DFT results

At the DFT-r2SCAN level, intermetallic Y2Cu3Ga (space group Imm2) shows an energy width ΔE of the hyperbolic window of 0.00 eV and an average interband ε₂ between 800 and 2500 nm of 42.
At the DFT-r2SCAN level, intermetallic Y3Ni2In3 (space group P-62m) shows an energy width ΔE of the hyperbolic window of 0.00 eV and an average interband ε₂ between 800 and 2500 nm of 35.
According to DFT-r2SCAN, SrMg2Cu2Ge2 (strontium magnesium copper germanide) (space group R-3m) has an energy width ΔE of the hyperbolic window of 0.11 eV and an average interband ε₂ between 800 and 2500 nm of 5.0.
According to DFT-r2SCAN, TbOs2 (space group P63/mmc) has an energy width ΔE of the hyperbolic window of 0.00 eV and an average interband ε₂ between 800 and 2500 nm of 50.
According to DFT-r2SCAN, intermetallic HfTa5Nb4 (space group P4/mmm) has an energy width ΔE of the hyperbolic window of 0.00 eV and an average interband ε₂ between 800 and 2500 nm of 35.
At the DFT-r2SCAN level, Mg2AuGe (magnesium gold germanide) (space group Pmmn) shows an energy width ΔE of the hyperbolic window of 0.00 eV and an average interband ε₂ between 800 and 2500 nm of 64.
At the DFT-r2SCAN level, intermetallic In4GaSn (space group C2/m) shows an energy width ΔE of the hyperbolic window of 0.00 eV and an average interband ε₂ between 800 and 2500 nm of 85.
At the DFT-r2SCAN level, Mg2Pt4AlSi3 (magnesium platinum aluminum silicide) (space group P-4m2) shows an energy width ΔE of the hyperbolic window of 0.00 eV and an average interband ε₂ between 800 and 2500 nm of 39.
At the r2SCAN+rVV10 level, BiNiTe (bismuth nickel telluride) (space group P3m1) shows an energy width ΔE of the hyperbolic window of 0.00 eV and an average interband ε₂ between 800 and 2500 nm of 29.
At the DFT-r2SCAN level, La3Cu4Ga4 (space group Immm) shows an energy width ΔE of the hyperbolic window of 0.00 eV and an average interband ε₂ between 800 and 2500 nm of 40.
At the DFT-r2SCAN level, Ca2Ag4In5 (space group Immm) shows an energy width ΔE of the hyperbolic window of 0.00 eV and an average interband ε₂ between 800 and 2500 nm of 45.
According to DFT-r2SCAN, CuHfSnS4 (space group Imma) has an energy width ΔE of the hyperbolic window of 0.09 eV and an average interband ε₂ between 800 and 2500 nm of 2.3.
At the DFT-r2SCAN level, YAsO (space group Imm2) shows an energy width ΔE of the hyperbolic window of 0.55 eV and an average interband ε₂ between 800 and 2500 nm of 4.8.
At the DFT-r2SCAN level, intermetallic Sr2Pd4Zn3Ga (space group P-4m2) shows an energy width ΔE of the hyperbolic window of 0.00 eV and an average interband ε₂ between 800 and 2500 nm of 43.
According to DFT-r2SCAN, CeCu2Zn3 (space group P6/mmm) has an energy width ΔE of the hyperbolic window of 0.00 eV and an average interband ε₂ between 800 and 2500 nm of 43.
According to DFT-r2SCAN, intermetallic Cu6Sn5 (space group C2/c) has an energy width ΔE of the hyperbolic window of 0.00 eV and an average interband ε₂ between 800 and 2500 nm of 59.
At the DFT-r2SCAN level, intermetallic Ba2AuAl3 (space group Fmmm) shows an energy width ΔE of the hyperbolic window of 0.00 eV and an average interband ε₂ between 800 and 2500 nm of 25.
According to DFT-r2SCAN, intermetallic La3Cu2Ag4 (space group C2/m) has an energy width ΔE of the hyperbolic window of 0.00 eV and an average interband ε₂ between 800 and 2500 nm of 41.
According to DFT-r2SCAN, PdCuSb2 (palladium copper antimonide) (space group P-3m1) has an energy width ΔE of the hyperbolic window of 0.00 eV and an average interband ε₂ between 800 and 2500 nm of 52.
According to DFT-r2SCAN, intermetallic Sr3Pt2Ga9 (space group Immm) has an energy width ΔE of the hyperbolic window of 0.00 eV and an average interband ε₂ between 800 and 2500 nm of 42.
According to DFT-r2SCAN, Mg3Pt2Ag (space group P4/mmm) has an energy width ΔE of the hyperbolic window of 0.00 eV and an average interband ε₂ between 800 and 2500 nm of 34.
According to DFT-r2SCAN, Y2Ni3RuSi4 (yttrium nickel ruthenium silicide) (space group P-4m2) has an energy width ΔE of the hyperbolic window of 0.00 eV and an average interband ε₂ between 800 and 2500 nm of 35.
At the DFT-r2SCAN level, LaPt2Ge2 (space group P21/m) shows an energy width ΔE of the hyperbolic window of 0.00 eV and an average interband ε₂ between 800 and 2500 nm of 35.
At the DFT-r2SCAN level, Ba3ZrRu2O9 (barium zirconium ruthenium oxide) (space group P63/mmc) shows an energy width ΔE of the hyperbolic window of 0.09 eV and an average interband ε₂ between 800 and 2500 nm of 3.0.